Calculated properties

[dielectric-dependent PBE0] GaN–amorphous Dy0.7Hf0.3O1.2N0.3 interface (remark: a learned potential made the glass; 4f levels left out): calculated E_g of the dielectric = 4.236 eV
[r2SCAN+rVV10] SrS2(112) (I4/mcm)/SrAgP(10-12) (P63/mmc) interface: work of separation = 1.23 J m⁻², shortest nearest-neighbour distance across the interface = 2.85 Å, interface dipole potential step ΔV = -0.28 eV
[r2SCAN+rVV10] PtSn(10-10) (P63/mmc)/Sb2S3(100) (Pnma) interface: shortest nearest-neighbour distance across the interface = 2.48 Å, interface dipole potential step ΔV = 0.19 eV
[r2SCAN+rVV10] Pmmn CuTe(001) on I4/mcm Mo5Ge3(100): work of separation = 0.97 J m⁻², shortest nearest-neighbour distance across the interface = 2.77 Å, work function of the film minus that of the substrate = 0.35 eV